First-principles data

compound, space group, case, theory, remark, result
TaFeN4, #18, -, OFR2, -, density of states within about 0.4 eV of the Fermi level 0.475 states/eV per atom
Hf3NbO8, #115, biaxially strained by -1.5% in the (001) plane, MS2, "doubtful: the average over energy may be far from the value at the Fermi level itself, and can even change the other way", density of states within about 0.4 eV of the Fermi level 0.322 states/eV per atom
SnPb14Si, R3m, -, DFT-r2SCAN, -, density of states within about 0.4 eV of the Fermi level 0.269 states/eV per atom
TaCu6Al5, #65, biaxially strained by +0.8% in the (001) plane, optB86b-vdW, -, density of states within about 0.4 eV of the Fermi level 0.402 states/eV per atom
Sr4In2Hg6Sn3Ge5, Fmm2, -, DFT-HSE06, -, density of states within about 0.4 eV of the Fermi level 0.227 states/eV per atom
NbSi7C3Ge5, R3m, -, DFT-r2SCAN, -, density of states within about 0.4 eV of the Fermi level 0.204 states/eV per atom
CuPS3, #2, -, DFT-PBEsol, -, density of states within about 0.4 eV of the Fermi level 0.284 states/eV per atom; energy relative to the C2/m order with 57% unlike pairs 97.18 meV/atom
P, Pa-3, at 1.5 GPa, r2SCAN+D3(BJ), doubtful, density of states within about 0.4 eV of the Fermi level 0.328 states/eV per atom
Hf3PtS4Te4, #10, biaxially strained by +1% in the (100) plane, MVS, -, density of states within about 0.4 eV of the Fermi level 0.222 states/eV per atom
Ta7NbC4, #6, -, DFT-PBEsol, -, density of states within about 0.4 eV of the Fermi level 0.280 states/eV per atom
La5YAs6, #12, -, DFT-PBEsol, -, density of states within about 0.4 eV of the Fermi level 0.170 states/eV per atom
Ta2Ir5RuGe4, I4/mmm, "+2.4% biaxial strain in the (001) plane, other dimensions held", DFT-HSE06, -, "density of states within about 0.4 eV of the Fermi level 0.343 states/eV per atom; energy relative to the unstrained cell 31.02 meV/atom; mean in-plane stress, positive in tension 13.27 GPa"